First-principles data

formula  symmetry  system  functional  remark  result
Hg2PBr  R3m  -  DFT (PBE)  -  formation energy -0.1 eV/atom
AlB2-type ZrB2  P6/mmm  (11-20) surface, 6.3 Å film  DFT (PBEsol)  -  density of states within about 0.2 eV of the Fermi level 0.394 states/eV per atom
Ga2AlInO6  R3  Cd substituting for Ga (site 2 of 2), 1 in 8  DFT (r2SCAN)  doubtful: it includes the strain energy of another functional's geometry  substitution energy 4.1 eV
(0001) Ir2Co surface  P-3m1  19.1-Å-thick slab  DFT (PBEsol)  -  surface energy 2.2 J/m2
ordered Si0.75Ge0.25  P-4m2  -  SevenNet-l3i5 (machine-learned potential)  -  shear modulus (Hill average) 44.19 GPa; Young's modulus (Hill average) 113.1 GPa; energy of mixing from Si and Ge in the Fd-3m structure 7.789 meV/atom; Poisson's ratio (Hill average) 0.280; longitudinal speed of sound in a polycrystal 6.857 km/s; transverse speed of sound in a polycrystal 3.792 km/s
Ga2Al3Sb5  C2  (100) surface, 19.4 Å film  HSE06@PBE  -  computed band gap 0.9 eV
InTlLi5  R3m  point defect Cd_Tl, substitution level 1/4  DFT (LDA)  -  substitution energy 0.4 eV
ordered MoSe1.5Te0.5  Pmm2  neutral point defect V_Te, relative to the pure elements, supercell of 24 atoms  DFT (LDA)  doubtful: it includes the strain energy of another functional's geometry  formation energy 2.5 eV
TiSiC2  P3m1  Ta substituting for Ti (site 1 of 3), 1 in 9  DFT (PBE)  doubtful: it includes the strain energy of another functional's geometry  substitution energy 0.4 eV
C3Si  R3m  -  DFT (PBE)  -  lattice constant a 2.839 Å; lattice constant c 14.08 Å; density 3.250 g/cm³; mean distance to the nearest neighbour 1.649 Å; shortest distance between two atoms 1.540 Å
Cu2NbTi  P2/m  -  SevenNet-l3i5 (machine-learned potential)  without LO-TO splitting  highest zone-center phonon frequency 237 cm-1
(11-20) AlGa2P3 surface  P3m1  5.7-Å-thick slab  DFT (LDA)  -  mean distance to the nearest neighbour 2.320 Å; distance between the film's outermost nuclei 4.231 Å; shortest distance between two atoms 2.299 Å
(11-20) rhombohedral lithium metaniobate surface  R3c  10.4-Å-thick slab  DFT (PBE)  -  mean distance to the nearest neighbour 1.884 Å; distance between the film's outermost nuclei 9.798 Å; shortest distance between two atoms 1.778 Å
(110) Pt2PdCs2Se4 surface  Fmmm  5.7-Å-thick slab  DFT (r2SCAN)  doubtful: the cells may differ in a second way, such as a distortion that only some of them made, so their differences needn't come from the stated change  surface energy 0.7 J/m2
(100) ordered GaSe0.5S0.5 surface  Pmn2_1  9.3-Å-thick slab  DFT (r2SCAN)  -  surface energy 0.6 J/m2
(110) cubic double perovskite barium yttrium niobate surface  -  8.9-Å-thick slab  DFT (r2SCAN)  -  surface energy 1.4 J/m2
indium metal  -  (001) thin film, t ≈ 11 Å, outermost In atoms replaced with Ag  DFT (PBEsol)  -  computed band gap 0.0 eV
boron nitride  Fmm2  free-standing 2D crystal, 2L  WC  -  ionization energy 5.9 eV
MnCu2GeS4  Pmn2_1  -  DFT (r2SCAN)  -  formation energy -0.6 eV/atom
AgKTe  P4/nmm  -  PET-OMAD-S (machine-learned potential)  -  formation energy -0.6 eV/atom
(110) TiNaRbF6 surface  F-43m  12.0-Å-thick slab  hybrid DFT (HSE06)  -  computed band gap 6.5 eV
Y2O2Te  I4/mmm  -  DFT (PBEsol)  -  mean electronic relative permittivity 7.270; long-wavelength refractive index (mean over directions) 2.696
MoNb  Cmmm  -  DFT (PBEsol)  -  volume 16 Å³/atom
AlGa2InP3As  Cm  -  DFT (LDA)  -  formation energy -0.4 eV/atom